Within r2SCAN meta-GGA, SSc6Se3Si2 (C2/m) is found to have an interband contribution to ε_2 at 3 eV of 8.4 and an interband contribution to ε_2 at 5 eV of 7.8.
Within r2SCAN meta-GGA, AgHfPt2 (P4/mmm) is found to have an interband contribution to ε_2 at 0.5 eV of 3.7, an interband contribution to ε_2 at 0.75 eV of 5.8, an interband contribution to ε_2 at 1 eV of 10, an interband contribution to ε_2 at 1.25 eV of 11, an interband contribution to ε_2 at 1.5 eV of 15 and an interband contribution to ε_2 at 2 eV of 18.
Within r2SCAN meta-GGA, AmOSbZn (P4/nmm) is found to have an interband contribution to ε_2 at 0.5 eV of 38, an interband contribution to ε_2 at 0.75 eV of 15, an interband contribution to ε_2 at 1 eV of 6.7, an interband contribution to ε_2 at 1.25 eV of 3.6, an interband contribution to ε_2 at 1.5 eV of 3.2 and an interband contribution to ε_2 at 2 eV of 4.6.
Al2Ga2LaSc (P-3m1) was studied in r2SCAN meta-GGA, where its interband contribution to ε_2 at 0.5 eV equals 34, its interband contribution to ε_2 at 0.75 eV equals 37, its interband contribution to ε_2 at 1 eV equals 39, its interband contribution to ε_2 at 1.25 eV equals 33, its interband contribution to ε_2 at 1.5 eV equals 32 and its interband contribution to ε_2 at 2 eV equals 21.
GaPd2Pt3 (C2/m) was studied in r2SCAN meta-GGA, where its interband contribution to ε_2 at 0.5 eV equals 119, its interband contribution to ε_2 at 0.75 eV equals 66, its interband contribution to ε_2 at 1 eV equals 46, its interband contribution to ε_2 at 1.25 eV equals 37, its interband contribution to ε_2 at 1.5 eV equals 31 and its interband contribution to ε_2 at 2 eV equals 21.
Er7Ni2Te2 (Imm2) was studied in r2SCAN meta-GGA, where its interband contribution to ε_2 at 0.5 eV equals 42, its interband contribution to ε_2 at 0.75 eV equals 30, its interband contribution to ε_2 at 1 eV equals 26, its interband contribution to ε_2 at 1.25 eV equals 21, its interband contribution to ε_2 at 1.5 eV equals 20 and its interband contribution to ε_2 at 2 eV equals 12.
AgGa3Hf2 (Cm) was studied in r2SCAN meta-GGA, where its interband contribution to ε_2 at 0.5 eV equals 50, its interband contribution to ε_2 at 0.75 eV equals 50, its interband contribution to ε_2 at 1 eV equals 33, its interband contribution to ε_2 at 1.25 eV equals 25, its interband contribution to ε_2 at 1.5 eV equals 21 and its interband contribution to ε_2 at 2 eV equals 19.
RhRuScZr (F-43m) was studied in r2SCAN meta-GGA, where its interband contribution to ε_2 at 3 eV equals 12 and its interband contribution to ε_2 at 5 eV equals 14.
Within r2SCAN meta-GGA, Ti2SiSb3 (P-4m2) is found to have an interband contribution to ε_2 at 0.5 eV of 23, an interband contribution to ε_2 at 0.75 eV of 21, an interband contribution to ε_2 at 1 eV of 15, an interband contribution to ε_2 at 1.25 eV of 15, an interband contribution to ε_2 at 1.5 eV of 20 and an interband contribution to ε_2 at 2 eV of 37.
BCa2Pt6 (Fm-3m) was studied in r2SCAN meta-GGA, where its interband contribution to ε_2 at 3 eV equals 14 and its interband contribution to ε_2 at 5 eV equals 5.7.
GeSn3Sr2 (Imm2) was studied in r2SCAN meta-GGA, where its interband contribution to ε_2 at 0.5 eV equals 21, its interband contribution to ε_2 at 0.75 eV equals 37, its interband contribution to ε_2 at 1 eV equals 22, its interband contribution to ε_2 at 1.25 eV equals 14, its interband contribution to ε_2 at 1.5 eV equals 12 and its interband contribution to ε_2 at 2 eV equals 14.
Within r2SCAN meta-GGA, AgF12Rb4Zn3 (Im-3m) is found to have an interband contribution to ε_2 at 0.5 eV of 0.00, an interband contribution to ε_2 at 0.75 eV of 0.00, an interband contribution to ε_2 at 1 eV of 0.00, an interband contribution to ε_2 at 1.25 eV of 1.0, an interband contribution to ε_2 at 1.5 eV of 1.1 and an interband contribution to ε_2 at 2 eV of 0.61.
Within r2SCAN meta-GGA, GeNb2Sb2Si (P-4m2) is found to have an interband contribution to ε_2 at 0.5 eV of 11, an interband contribution to ε_2 at 0.75 eV of 14, an interband contribution to ε_2 at 1 eV of 17, an interband contribution to ε_2 at 1.25 eV of 12, an interband contribution to ε_2 at 1.5 eV of 12 and an interband contribution to ε_2 at 2 eV of 16.
AlSi3Sr2 (Imm2) was studied in r2SCAN meta-GGA, where its interband contribution to ε_2 at 3 eV equals 10 and its interband contribution to ε_2 at 5 eV equals 7.1.
AsBi2TeY4 (P2/m) was studied in r2SCAN+rVV10, where its interband contribution to ε_2 at 0.5 eV equals 2.5, its interband contribution to ε_2 at 0.75 eV equals 0.88, its interband contribution to ε_2 at 1 eV equals 3.1, its interband contribution to ε_2 at 1.25 eV equals 6.0, its interband contribution to ε_2 at 1.5 eV equals 7.1 and its interband contribution to ε_2 at 2 eV equals 9.1.
Within r2SCAN meta-GGA, Al3CuPt (P21/m) is found to have an interband contribution to ε_2 at 3 eV of 14 and an interband contribution to ε_2 at 5 eV of 6.9.
Within r2SCAN meta-GGA, PtGa (P63/mmc) is found to have an interband contribution to ε_2 at 3 eV of 12 and an interband contribution to ε_2 at 5 eV of 10.
Au2GaSb (R3m) was studied in r2SCAN meta-GGA, where its interband contribution to ε_2 at 3 eV equals 10 and its interband contribution to ε_2 at 5 eV equals 4.0.
SbTe3Y4 (Cmmm) was studied in r2SCAN+rVV10, where its interband contribution to ε_2 at 3 eV equals 5.8 and its interband contribution to ε_2 at 5 eV equals 9.5.
SeTa2 (P4/nmm) was studied in r2SCAN+rVV10, where its interband contribution to ε_2 at 0.5 eV equals 56, its interband contribution to ε_2 at 0.75 eV equals 37, its interband contribution to ε_2 at 1 eV equals 33, its interband contribution to ε_2 at 1.25 eV equals 42, its interband contribution to ε_2 at 1.5 eV equals 28 and its interband contribution to ε_2 at 2 eV equals 15.
Ba2Ge3 (Cmcm) was studied in r2SCAN meta-GGA, where its interband contribution to ε_2 at 0.5 eV equals 30, its interband contribution to ε_2 at 0.75 eV equals 31, its interband contribution to ε_2 at 1 eV equals 24, its interband contribution to ε_2 at 1.25 eV equals 16, its interband contribution to ε_2 at 1.5 eV equals 10 and its interband contribution to ε_2 at 2 eV equals 10.
IrSbSc (Pnma) was studied in r2SCAN meta-GGA, where its interband contribution to ε_2 at 0.5 eV equals 36, its interband contribution to ε_2 at 0.75 eV equals 23, its interband contribution to ε_2 at 1 eV equals 22, its interband contribution to ε_2 at 1.25 eV equals 25, its interband contribution to ε_2 at 1.5 eV equals 19 and its interband contribution to ε_2 at 2 eV equals 11.
Within r2SCAN meta-GGA, Ge4Ni2Pt (R-3m) is found to have an interband contribution to ε_2 at 0.5 eV of 52, an interband contribution to ε_2 at 0.75 eV of 43, an interband contribution to ε_2 at 1 eV of 25, an interband contribution to ε_2 at 1.25 eV of 22, an interband contribution to ε_2 at 1.5 eV of 21 and an interband contribution to ε_2 at 2 eV of 16.
B2Cu5Rh5 (F-43m) was studied in r2SCAN meta-GGA, where its interband contribution to ε_2 at 0.5 eV equals 121, its interband contribution to ε_2 at 0.75 eV equals 77, its interband contribution to ε_2 at 1 eV equals 59, its interband contribution to ε_2 at 1.25 eV equals 50, its interband contribution to ε_2 at 1.5 eV equals 34 and its interband contribution to ε_2 at 2 eV equals 23.